First-principles data

With r²SCAN+rVV10, we obtain for Hf₂In (space group I4/mcm, no. 140) a magnetic moment per atom of 0.00 Bohr magnetons per atom.

With DFT-HSE06, we obtain for CaLa₂SnO₆ (space group R-3, no. 148) a calculated Eg^dir of 6.16 eV, a mass density of 6.10 g cm⁻³ and an energy relative to the most stable decomposition products of 33 meV atom⁻¹.

With r²SCAN+rVV10, we obtain for the (100) surface of KSrDyWO6 (space group F-43m) (remark: the crystal distorts in a learned potential; 4f levels left out) an EA (semi-local DFT) of 1.58 eV and a semilocal ionisation potential IP = E_vac − EV of 4.55 eV.

With r²SCAN+rVV10, we obtain for the (102) surface of NdAsTe (space group Pnma) a surface energy σ of 0.90 J/m².